Calculations on a neutral Pd monovacancy (V_Pd) in Y7Pd2Se2 in Imm2, orthorhombic (supercell of 33 atoms) with r²SCAN yield a density of states within about 0.4 eV of the Fermi level of 0.882 states/eV per atom.
With HSE06+D3(BJ), we obtain for the neutral Se self-interstitial (Se_i) in Hf3Zr2S9Se in P3m1, trigonal (45-atom cell, chemical potentials of the pure elements) (remark: doubtful: it includes the strain energy of another functional's geometry) a defect formation energy of 1.26 eV.
With vdW-DF2, we obtain for Pd7Ge in Fm-3m a density of states within about 0.4 eV of the Fermi level of 1.298 states/eV per atom.
With SG4, we obtain for BaIn in Cmcm (remark: doubtful: it includes the strain energy of another functional's geometry) an energy of formation of -0.45 eV/atom.